Calculated properties

r2SCAN gives an O atom (bonded to 3 In; 3.04 Å from the defect) at an O vacancy holding one H (charge +1; as H on metal; the missing O was bonded to 3 In; nearest metals In at 2.0 Å, In at 2.3 Å, In at 3.4 Å, In at 3.6 Å and In at 3.8 Å) in amorphous oxide of In and Zn in the atomic ratio 2:1 (remark: not checked against measurements; a learned potential made the glass; without the cell's charged background, about 0.2 eV higher per unit of positive charge; with the core hole its sign may differ) an initial-state O 1s binding-energy shift (relative to its element's mean in the defect-free film) of -0.30 eV and an initial-state O 1s binding-energy shift (relative to the same atom without the defect) of -0.06 eV.
HSE06-D3(BJ)//r²SCAN+rVV10 gives the reaction O-Si(OEt)3* + H2O2 → O-Si(OEt)2(OOH)* + EtOH (co-reactant's ligand exchange; following O-H* + Si(OEt)4 → O-Si(OEt)3* + EtOH; the grafted Si is bonded to one O of the surface) on low-cristobalite SiO2(101) carrying 4.9 single (Q³) SiOH groups per 100 Å² (1.63 nm² cell) a calculated gap of the thin slab with its surface states (before the step) of 7.08 eV, a highest occupied level of the slab (before the step, relative to vacuum) of -7.99 eV, a lowest unoccupied level of the slab (before the step, relative to vacuum) of -0.90 eV, a calculated gap of the thin slab with its surface states (after the step, with any gaseous product gone) of 7.05 eV, a highest occupied level of the slab (after the step, with any gaseous product gone, relative to vacuum) of -8.32 eV and a lowest unoccupied level of the slab (after the step, with any gaseous product gone, relative to vacuum) of -1.27 eV.
HSE06 predicts that a near-interface O vacancy with added NH, for a-La2O3 on a-SiO2 (0.5 Å into the amorphous La2O3 from interface 1) (remark: one site in one model; the glass itself may hold the carrier; the passivant doesn't stay bonded at the defect; a lower electronic state wasn't relaxed; includes a wider rearrangement of the stack; involves a charge at which the stack's own anions bond to each other; an unsure charge correction; its depth differs with its charge; this method missed its lab check) has a transition level above valence band of amorphous La2O3 (+6/+5) of 0.57 eV.
BEEF-vdW on rescaled rev-vdW-DF2 geometries predicts that atomic O on the Si/Ti-terminated C54-TiSi2(131) surface (axes a < b < c, 1.4 O atoms/nm², most stable site) (remark: the same calculation in rev-vdW-DF2 missed its lab check on pure metals) has an adsorption energy (O taken from gaseous H2O minus H2, negative if exothermic) of -1.81 eV.
harmonic transition-state theory on RPBE//rev-vdW-DF2 gives the reaction MoCp(CO)2(NO)* + O* → Mo(cyclo[CCHCHCHCH])(CO)2(NO)* + OH* on Mo(321) (remark: an adsorbate's ring lies on the surface, and has nearly left its metal) a log10 of the backward rate constant in s⁻¹ (300 °C, per site at unit coverages) of -2.7.
CCSD(T)//ωB97X-D3(BJ) predicts that the gas-phase dissociative ionization e⁻ + InMe3(NHMe2) → InMe3⁺ + HNMe2 + 2 e⁻ (remark: not checked against measurements) has a thermochemical threshold energy at 0 K of 8.95 eV.
DD-PBE0 on HSE06 geometries gives the N_O–In_Zn complex in zincite (OZn) (charge +1, spin 1/2, about C1 symmetry, nucleus: In with 3 O at 2.05 to 2.07 Å and 1 N at 2.07 Å, part of the defect, 2.07 Å from the atom with the most spin) a quadrupole coupling eQVzz/h of ¹¹⁵In of -162 MHz and a net spin on the atom (in its Voronoi cell) of -0.004 electrons.
binary-encounter-Bethe (BEB) theory on G0W0 levels//ωB97X-D3(BJ) predicts that gaseous ZrF4(py) (name: tetrafluoro(pyridine)zirconium) (remark: not checked against measurements) has a peak total electron-impact ionization cross section of 20.7 Å² and an electron energy at the peak of the ionization cross section of 93 eV.